Task: estimate the PET-OMat-S (machine-learned potential) result for PbGe5Se6 in P-62m, No. 189.
Answer: average volume per atom 24.2 Å^3/atom

Task: estimate the DFT-PBEsol result for Te2SeSO8 in Cm, No. 8.
Answer: average volume per atom 15.0 Å^3/atom

Q: What does DFT-r2SCAN give for Ga3Al2P5 in C2, No. 5?
A: The average volume per atom is 20.4 Å^3/atom.

Task: estimate the DFT-r2SCAN result for AgPb2ClBr4 in C2/m, No. 12.
Answer: average volume per atom 28.3 Å^3/atom

Task: estimate the DFT-r2SCAN result for Ta3NbGa2 in Amm2, No. 38.
Answer: average volume per atom 17.0 Å^3/atom

Q: What does PET-MAD-S 1.6+D3(BJ) (machine-learned potential) give for TeAsCl in Cmc21, No. 36?
A: The average volume per atom is 26.8 Å^3/atom.

Q: What does BEEF-vdW give for Sr2PAt in R-3m, No. 166?
A: The average volume per atom is 37.1 Å^3/atom.

Q: What does DFT-r2SCAN give for Ta2MoN3 in P-62m, No. 189?
A: The average volume per atom is 11.2 Å^3/atom.